Computed values

According to DFT-LDA, orthorhombic Li3Ge in No. 71 has a density of states within about 0.4 eV of the Fermi level of 0.314 states/eV per atom.

According to r²SCAN+rVV10, ZrCoGa2 in Cmcm has a density of states within about 0.4 eV of the Fermi level of 0.541 states/eV per atom.

According to GGA-PBEsol, neutral antisite Co on the Fe sublattice (Co_Fe) in tetragonal FeCo2Ga4 in No. 139 (28-atom supercell) has a density of states within about 0.4 eV of the Fermi level of 0.551 states/eV per atom, a spin polarisation near the Fermi level of 0.52 %, a net spin moment of the cell of 1.59 μB and a largest spin moment on one atom of 0.411 μB.

At the HSE12 level, a neutral P vacancy in BaIr2BP in I4mm (25-atom cell) shows a density of states within about 0.4 eV of the Fermi level of 0.274 states/eV per atom.